Computed values

Within DFT-r2SCAN, GdFe$_{4}$Ni$_{2}$Ga$_{6}$ (space group Immm) is found to have a calculated bandgap of 0.00 eV.